Relaxed structures from a DFT study of interstitial Cu at the Cd core of the 30° Shockley partial in CdTe (F-43m)

They can include metastable forms and reference structures, such as a clean host or a free molecule. Learned potentials proposed many of the starting structures, and made any amorphous part.

The defect in the dipole's cell (Cd288CuTe288), relaxed in r2SCAN:
577
Lattice="24.8616 -22.7179 1.0841 23.4425 22.7179 -1.3517 0 0 18.5481" pbc="T T T"
Te 14.403 10.799 -0.655
Cd 33.176 11.882 -0.665
Te 30.516 10.896 -0.55
Te 19.814 7.054 -0.487
Te 27.886 7.094 -0.454
Cd 30.54 8.072 -0.528
Te 22.476 10.848 -0.489
Cd 17.086 11.73 -0.547
Cd 25.154 11.806 -0.489
Te 17.132 14.602 -0.527
Te 25.161 14.645 -0.469
Cd 19.82 15.571 -0.462
Cd 27.842 15.619 -0.509
Cd 27.955 4.262 -0.358
Cd 22.488 8 -0.449
Te 19.88 18.417 -0.386
Te 27.891 18.451 -0.422
Cd 22.581 19.386 -0.37
Te 30.874 -0.501 -0.131
Cd 17.445 0.37 -0.053
Cd 25.515 0.473 -0.137
Cd 33.481 0.531 -0.122
Te 20.354 -4.245 0.127
Cd 23.011 -3.307 0.061
Cd 31.094 -3.338 0.11
Te 36.628 -4.173 0.189
Te 17.764 -8.026 0.345
Cd 15.041 -3.241 0.341
Cd 36.567 -7.018 0.383
Cd 12.413 -7.068 0.614
Cd 39.339 -3.352 0.623
Te 9.733 -8.024 0.731
Te 12.396 -4.274 0.691
Cd 7.132 -3.276 0.848
Te 39.59 -0.483 0.904
Te 47.585 -0.489 0.854
Cd 44.943 0.486 0.918
Te 7.229 -0.444 0.964
Cd 4.596 0.506 1.085
Te 4.868 3.339 1.325
Cd 7.591 4.254 1.337
Cd 39.95 4.396 1.322
Te 7.65 7.109 1.442
Te 39.926 7.196 1.407
Cd 37.226 0.778 1.562
Te 13.116 3.176 1.619
Te 37.249 3.531 1.638
Cd 10.367 7.969 1.557
Cd 34.534 8.145 1.628
Te 34.528 10.953 1.645
Cd 13.059 11.774 1.647
Te 15.762 7.03 1.741
Cd 15.775 4.16 1.788
Te 31.897 7.128 1.787
Cd 18.441 7.966 1.824
Te 18.445 10.829 1.778
Te 26.501 10.871 1.828
Cd 21.126 11.776 1.829
Cd 29.171 11.842 1.772
Te 21.156 14.626 1.847
Te 29.174 14.67 1.802
Te 21.266 3.302 1.937
Cd 31.933 4.308 1.87
Te 23.858 7.083 1.876
Cd 26.526 8.035 1.861
Cd 23.841 15.589 1.859
Te 23.895 18.43 1.94
Cd 26.582 19.41 1.906
Cd 13.597 0.304 1.989
Te 29.31 3.3 1.967
Cd 23.929 4.242 1.969
Te 26.873 -0.485 2.19
Te 34.87 -0.492 2.204
Cd 21.507 0.474 2.174
Cd 29.519 0.475 2.174
Te 18.871 -0.484 2.259
Cd 24.399 -18.433 2.441
Te 24.38 -4.251 2.383
Te 32.499 -4.266 2.435
Cd 27.046 -3.319 2.374
Te 21.712 -19.406 2.513
Te 24.47 -15.598 2.528
Cd 27.157 -14.651 2.501
Te 27.175 -11.808 2.524
Cd 29.86 -10.881 2.542
Te 21.783 -8.019 2.543
Te 29.861 -8.031 2.492
Cd 24.454 -7.084 2.487
Cd 32.549 -7.127 2.545
Cd 35.182 -3.357 2.489
Cd 19.004 -3.307 2.453
Cd 19.173 -14.602 2.622
Te 35.241 -11.874 2.627
Cd 21.821 -10.845 2.568
Te 37.954 -8.059 2.644
Te 16.367 -4.28 2.625
Te 19.144 -11.787 2.666
Cd 16.417 -7.088 2.672
Cd 13.769 -10.839 2.849
Te 13.749 -8.03 2.915
Cd 40.646 -7.14 2.861
Te 40.704 -4.28 2.927
Cd 11.12 -3.275 3.037
Cd 43.418 -3.35 3.02
Cd 8.406 -7.069 3.057
Te 8.435 -4.251 3.147
Te 43.59 -0.504 3.223
Cd 40.981 0.534 3.23
Te 11.186 -0.471 3.329
Cd 8.577 0.539 3.262
Te 3.263 -0.468 3.397
Cd 0.619 0.491 3.449
Te 41.182 3.335 3.624
Te 8.946 3.349 3.663
Cd 38.586 8.134 3.739
Cd 11.717 4.172 3.867
Te 11.699 7.043 3.898
Te 35.899 7.229 3.937
Cd 35.852 4.435 3.97
Te 14.406 10.829 3.977
Cd 33.176 11.885 3.972
Te 17.212 3.281 4.148
Cd 14.394 7.948 4.051
Cd 30.54 8.073 4.108
Te 22.479 10.853 4.149
Te 30.516 10.898 4.086
Cd 17.089 11.761 4.089
Cd 25.156 11.809 4.149
Te 17.128 14.624 4.086
Cd 27.853 15.622 4.131
Te 33.284 3.332 4.195
Cd 19.88 4.218 4.245
Te 19.818 7.068 4.154
Te 27.885 7.095 4.181
Cd 22.493 8.007 4.191
Te 25.174 14.648 4.172
Cd 19.821 15.567 4.164
Te 19.885 18.415 4.246
Te 27.896 18.454 4.213
Te 25.303 3.304 4.298
Cd 27.954 4.263 4.276
Cd 22.581 19.385 4.266
Te 14.901 -0.502 4.497
Te 22.871 -0.477 4.501
Te 30.876 -0.505 4.506
Cd 25.518 0.475 4.496
Cd 33.483 0.528 4.51
Cd 17.522 0.47 4.581
Cd 28.407 -18.437 4.733
Te 28.422 -4.259 4.701
Cd 23.02 -3.306 4.697
Cd 31.098 -3.344 4.739
Te 25.708 -19.394 4.754
Cd 20.426 -18.418 4.839
Te 28.487 -15.593 4.817
Cd 31.187 -14.672 4.849
Cd 25.832 -10.865 4.842
Te 25.813 -8.026 4.806
Cd 28.492 -7.102 4.805
Te 20.367 -4.255 4.769
Te 36.623 -4.213 4.836
Te 20.469 -15.593 4.932
Cd 23.151 -14.637 4.851
Te 23.153 -11.805 4.884
Te 31.21 -11.817 4.863
Cd 33.906 -10.919 4.943
Te 33.923 -8.049 4.877
Cd 20.431 -7.079 4.865
Cd 15.024 -3.28 4.943
Cd 17.8 -10.848 4.994
Te 17.768 -8.033 4.985
Cd 36.603 -7.097 4.958
Te 15.12 -11.775 5.155
Cd 39.326 -3.366 5.24
Cd 12.413 -7.077 5.251
Te 9.73 -8.02 5.37
Te 12.39 -4.273 5.351
Cd 7.138 -3.279 5.477
Te 39.589 -0.492 5.538
Te 47.583 -0.49 5.493
Te 7.247 -0.446 5.587
Cd 44.941 0.484 5.551
Cd 4.611 0.508 5.72
Cd 12.489 0.299 5.828
Te 4.879 3.34 5.962
Cd 7.607 4.249 5.995
Cd 39.95 4.397 5.958
Te 39.927 7.197 6.044
Te 7.656 7.105 6.087
Cd 37.23 0.777 6.194
Te 13.033 3.167 6.184
Cd 10.377 7.95 6.237
Te 37.25 3.531 6.274
Cd 34.533 8.147 6.264
Te 34.529 10.955 6.28
Cd 13.055 11.779 6.28
Cd 15.742 4.066 6.442
Te 15.739 6.967 6.374
Te 31.897 7.129 6.423
Te 18.436 10.81 6.408
Cd 29.171 11.84 6.41
Te 29.171 14.668 6.446
Cd 31.932 4.308 6.504
Te 23.862 7.083 6.513
Cd 18.408 7.941 6.46
Cd 26.53 8.035 6.499
Te 26.501 10.87 6.466
Cd 21.117 11.765 6.465
Te 21.158 14.618 6.477
Cd 23.842 15.587 6.493
Cd 26.587 19.408 6.542
Te 21.274 3.301 6.578
Te 29.308 3.3 6.602
Cd 23.936 4.243 6.608
Te 23.899 18.428 6.576
Te 26.87 -0.485 6.827
Te 34.871 -0.489 6.839
Cd 21.518 0.471 6.807
Cd 29.517 0.474 6.807
Te 18.882 -0.477 6.89
Te 24.38 -4.25 7.022
Cd 27.047 -3.318 7.008
Te 21.711 -19.408 7.148
Cd 24.397 -18.433 7.077
Cd 27.155 -14.65 7.136
Te 29.858 -8.031 7.133
Cd 24.454 -7.084 7.12
Te 32.495 -4.264 7.074
Cd 35.177 -3.353 7.106
Cd 18.989 -3.304 7.071
Te 24.468 -15.598 7.163
Te 27.174 -11.807 7.161
Cd 29.859 -10.88 7.175
Cd 21.822 -10.845 7.207
Te 21.783 -8.019 7.184
Cd 32.545 -7.123 7.183
Cd 19.173 -14.602 7.259
Te 35.243 -11.886 7.269
Te 19.145 -11.787 7.305
Te 37.953 -8.056 7.306
Cd 16.418 -7.074 7.301
Te 16.354 -4.269 7.257
Cd 13.769 -10.835 7.484
Cd 40.646 -7.135 7.471
Te 13.752 -8.028 7.553
Te 40.703 -4.276 7.554
Cd 43.418 -3.347 7.642
Cd 8.401 -7.07 7.7
Cd 11.08 -3.212 7.668
Te 8.42 -4.255 7.787
Te 43.589 -0.502 7.859
Cd 8.643 0.429 7.902
Cd 40.981 0.537 7.856
Te 3.269 -0.469 8.027
Cd 0.624 0.492 8.081
Te 11.232 -0.481 8.161
Te 8.927 3.284 8.311
Te 41.183 3.336 8.259
Cd 38.586 8.136 8.375
Cd 11.7 4.022 8.525
Te 11.706 6.943 8.549
Cd 35.852 4.438 8.604
Te 35.899 7.231 8.573
Te 14.402 10.804 8.602
Cd 33.176 11.882 8.609
Cd 14.376 7.919 8.67
Cd 30.54 8.071 8.745
Te 30.516 10.896 8.723
Cd 17.085 11.728 8.72
Te 17.146 14.604 8.689
Te 17.2 3.226 8.789
Te 33.283 3.335 8.83
Te 19.814 7.055 8.782
Te 27.886 7.093 8.819
Cd 22.488 7.999 8.825
Te 22.476 10.848 8.786
Cd 25.154 11.806 8.786
Te 25.161 14.645 8.816
Cd 19.834 15.577 8.785
Cd 27.843 15.619 8.771
Te 25.305 3.302 8.937
Cd 19.852 4.2 8.872
Cd 27.956 4.262 8.913
Te 19.885 18.421 8.875
Te 27.891 18.451 8.854
Cd 22.585 19.389 8.897
Te 14.86 -0.552 8.957
Te 22.867 -0.476 9.143
Te 30.873 -0.5 9.141
Cd 25.516 0.473 9.134
Cd 33.48 0.532 9.142
Cd 17.445 0.37 9.218
Te 28.418 -4.259 9.337
Cd 23.012 -3.307 9.332
Te 25.709 -19.394 9.388
Cd 28.408 -18.438 9.365
Te 25.807 -8.028 9.442
Cd 28.483 -7.101 9.44
Te 20.354 -4.245 9.4
Cd 31.091 -3.338 9.372
Cd 20.427 -18.417 9.474
Te 28.483 -15.593 9.452
Cd 31.179 -14.666 9.481
Cd 23.152 -14.638 9.488
Te 23.153 -11.806 9.521
Te 31.21 -11.81 9.499
Cd 25.832 -10.866 9.48
Te 33.921 -8.041 9.528
Cd 20.427 -7.069 9.502
Cd 36.564 -7.02 9.537
Te 36.623 -4.167 9.481
Te 20.47 -15.592 9.569
Cd 33.907 -10.914 9.568
Cd 17.799 -10.841 9.63
Te 17.764 -8.026 9.618
Cd 15.041 -3.242 9.616
Te 15.12 -11.772 9.791
Cd 12.413 -7.068 9.889
Cd 39.338 -3.341 9.858
Te 9.733 -8.023 10.006
Te 12.396 -4.273 9.965
Cd 7.132 -3.277 10.123
Te 47.586 -0.487 10.127
Te 39.589 -0.477 10.172
Te 7.229 -0.445 10.237
Cd 44.945 0.491 10.181
Cd 4.596 0.506 10.361
Te 4.867 3.338 10.6
Cd 7.59 4.252 10.61
Cd 39.951 4.397 10.594
Te 7.648 7.107 10.716
Te 39.927 7.197 10.68
Cd 37.225 0.784 10.828
Cd 10.366 7.96 10.827
Te 13.115 3.173 10.891
Te 37.249 3.536 10.91
Cd 34.534 8.146 10.902
Te 34.529 10.954 10.918
Cd 13.069 11.711 10.922
Te 15.763 7.021 11.005
Te 18.445 10.821 11.045
Cd 29.172 11.841 11.046
Cd 15.776 4.15 11.057
Cd 31.933 4.309 11.142
Te 23.859 7.08 11.149
Te 31.898 7.129 11.06
Cd 18.442 7.954 11.095
Cd 26.527 8.032 11.135
Te 26.503 10.869 11.102
Cd 21.129 11.762 11.106
Te 21.129 14.619 11.12
Te 29.173 14.669 11.081
Cd 23.825 15.585 11.136
Te 21.265 3.302 11.209
Te 29.309 3.301 11.24
Cd 23.929 4.239 11.243
Te 23.886 18.426 11.215
Cd 26.577 19.406 11.18
Cd 13.595 0.3 11.261
Cd 21.507 0.473 11.447
Cd 29.517 0.477 11.444
Te 18.871 -0.484 11.532
Te 26.872 -0.484 11.463
Te 34.865 -0.476 11.478
Cd 27.043 -3.317 11.644
Cd 24.401 -18.432 11.713
Te 24.378 -4.25 11.656
Te 32.484 -4.256 11.711
Cd 19.005 -3.307 11.726
Te 21.713 -19.403 11.784
Te 24.47 -15.597 11.802
Cd 27.157 -14.651 11.775
Te 27.175 -11.808 11.799
Cd 29.859 -10.882 11.814
Cd 21.821 -10.845 11.842
Te 21.781 -8.019 11.816
Te 29.845 -8.032 11.769
Cd 24.452 -7.083 11.758
Cd 32.522 -7.111 11.821
Cd 35.158 -3.335 11.754
Cd 19.173 -14.602 11.895
Te 35.239 -11.88 11.897
Te 19.144 -11.787 11.94
Cd 16.418 -7.089 11.945
Te 16.368 -4.28 11.899
Te 37.98 -8.093 11.966
Cd 40.718 -7.067 12.013
Cd 13.769 -10.839 12.122
Te 13.75 -8.03 12.189
Te 40.705 -4.24 12.186
Cd 8.406 -7.07 12.333
Cd 11.119 -3.276 12.311
Cd 43.429 -3.325 12.265
Te 8.434 -4.252 12.422
Te 43.592 -0.487 12.493
Cd 8.574 0.534 12.537
Cd 40.977 0.538 12.499
Te 11.184 -0.472 12.604
Te 3.261 -0.47 12.671
Cd 0.618 0.493 12.722
Te 8.942 3.343 12.937
Te 41.181 3.337 12.898
Cd 38.587 8.135 13.012
Cd 11.712 4.159 13.141
Cd 35.853 4.437 13.244
Te 11.691 7.03 13.173
Te 35.9 7.231 13.211
Cd 33.177 11.884 13.246
Cd 14.395 7.89 13.328
Te 14.405 10.78 13.255
Te 17.211 3.278 13.421
Te 19.818 7.064 13.428
Cd 30.541 8.072 13.382
Te 22.482 10.847 13.424
Te 30.517 10.896 13.36
Cd 17.088 11.69 13.365
Cd 25.161 11.807 13.423
Te 17.066 14.592 13.364
Te 25.161 14.646 13.448
Cd 19.873 15.628 13.436
Cd 27.844 15.62 13.405
Te 33.283 3.339 13.47
Cd 19.88 4.213 13.519
Te 27.886 7.094 13.455
Cd 22.495 7.999 13.465
Te 19.862 18.45 13.52
Te 27.89 18.451 13.488
Cd 22.583 19.388 13.541
Te 25.303 3.303 13.573
Cd 27.955 4.262 13.551
Te 14.901 -0.504 13.77
Te 22.871 -0.477 13.775
Te 30.871 -0.496 13.781
Cd 25.518 0.474 13.771
Cd 33.477 0.537 13.787
Cd 17.522 0.467 13.855
Te 25.707 -19.393 14.028
Cd 28.406 -18.438 14.008
Te 20.366 -4.255 14.044
Te 28.413 -4.257 13.975
Cd 23.02 -3.306 13.971
Cd 31.085 -3.333 14.014
Cd 20.426 -18.418 14.111
Te 28.486 -15.594 14.091
Cd 31.185 -14.675 14.124
Cd 23.15 -14.637 14.125
Te 31.208 -11.818 14.137
Cd 25.83 -10.865 14.116
Te 25.804 -8.027 14.08
Cd 20.431 -7.078 14.139
Cd 28.479 -7.099 14.081
Te 36.613 -4.18 14.107
Te 20.468 -15.592 14.206
Te 23.151 -11.805 14.158
Cd 33.909 -10.942 14.218
Te 33.893 -8.061 14.15
Cd 36.507 -7.031 14.217
Cd 15.024 -3.282 14.217
Cd 17.801 -10.847 14.268
Te 17.769 -8.033 14.259
Cu 39.288 -7.927 14.274
Te 15.12 -11.774 14.429
Cd 12.415 -7.078 14.525
Cd 39.325 -3.362 14.516
Te 9.732 -8.021 14.644
Te 12.391 -4.275 14.625
Cd 7.134 -3.282 14.751
Te 39.59 -0.492 14.812
Te 47.582 -0.489 14.767
Cd 44.942 0.489 14.827
Te 7.244 -0.449 14.862
Cd 4.607 0.505 14.995
Cd 12.489 0.295 15.103
Te 4.876 3.337 15.237
Cd 39.95 4.399 15.232
Cd 7.605 4.245 15.27
Te 39.927 7.198 15.318
Te 7.652 7.101 15.362
Cd 37.231 0.778 15.47
Te 13.032 3.162 15.46
Te 37.25 3.531 15.548
Cd 10.374 7.936 15.516
Cd 34.534 8.147 15.539
Te 34.53 10.955 15.555
Cd 13.06 11.712 15.564
Cd 15.744 4.052 15.721
Te 15.741 6.954 15.659
Te 31.897 7.13 15.698
Cd 18.41 7.927 15.738
Te 18.437 10.8 15.691
Te 26.503 10.868 15.741
Cd 21.119 11.753 15.737
Cd 29.172 11.838 15.684
Te 29.17 14.666 15.716
Cd 31.931 4.31 15.782
Te 23.863 7.081 15.788
Cd 26.531 8.033 15.773
Te 21.123 14.613 15.754
Cd 23.82 15.58 15.767
Cd 26.579 19.403 15.817
Te 21.273 3.301 15.853
Te 29.308 3.302 15.878
Cd 23.936 4.241 15.883
Te 23.888 18.423 15.851
Te 26.869 -0.484 16.102
Te 34.868 -0.48 16.114
Cd 21.517 0.47 16.082
Cd 29.515 0.477 16.086
Te 18.881 -0.477 16.165
Te 32.485 -4.255 16.346
Te 24.379 -4.249 16.298
Cd 18.989 -3.304 16.346
Cd 27.045 -3.317 16.287
Te 21.71 -19.404 16.423
Cd 24.398 -18.432 16.352
Te 24.468 -15.597 16.438
Cd 27.155 -14.65 16.411
Te 27.174 -11.807 16.434
Te 29.847 -8.031 16.405
Cd 24.452 -7.083 16.398
Cd 35.162 -3.34 16.389
Cd 19.174 -14.603 16.534
Te 35.237 -11.897 16.549
Cd 29.858 -10.88 16.451
Cd 21.822 -10.845 16.481
Te 37.956 -8.091 16.543
Te 21.781 -8.019 16.459
Cd 32.525 -7.109 16.459
Te 16.354 -4.269 16.531
Te 19.145 -11.787 16.58
Cd 16.419 -7.073 16.575
Cd 13.77 -10.836 16.759
Te 13.753 -8.028 16.828
Cd 40.677 -7.101 16.843
Te 40.695 -4.262 16.836
Cd 43.415 -3.337 16.945
Cd 11.079 -3.214 16.942
Cd 8.401 -7.071 16.973
Te 8.419 -4.256 17.061
Te 43.589 -0.495 17.135
Cd 40.977 0.537 17.139
Cd 8.642 0.427 17.176
Te 3.266 -0.472 17.302
Te 11.23 -0.483 17.435
Cd 0.622 0.492 17.358
Te 41.181 3.336 17.534
Te 8.927 3.282 17.586
Cd 38.586 8.136 17.65
Cd 11.7 4.02 17.8
Te 11.705 6.941 17.828
Te 35.9 7.23 17.847
Cd 35.852 4.436 17.88
Cd 14.376 7.915 17.954
Te 17.2 3.226 18.07
Te 33.284 3.334 18.107
Cd 19.852 4.2 18.149
Te 14.859 -0.551 18.232
Te 25.305 3.302 18.213
Te 22.866 -0.476 18.418
Cd 28.407 -18.438 18.64
Te 28.42 -4.258 18.613
Te 25.708 -19.394 18.663
Te 28.483 -15.593 18.726
Te 25.808 -8.027 18.718
Cd 28.485 -7.101 18.721
Cd 20.426 -18.419 18.751
Te 20.47 -15.593 18.844
Cd 31.178 -14.665 18.758
Cd 23.152 -14.639 18.763
Te 23.154 -11.806 18.795
Te 31.209 -11.81 18.772
Cd 25.832 -10.866 18.755
Te 33.929 -8.041 18.77
Cd 20.426 -7.068 18.778
Cd 33.906 -10.914 18.854
Cd 17.799 -10.841 18.904
Te 15.12 -11.773 19.066
